{"compound": "Sc4InAlN6", "space_group": "No. 12", "method": "PET-OMat-S (machine-learned potential)", "lowest optical-branch frequency at the BZ center (negative for an imaginary mode) [cm⁻¹]": 124.3}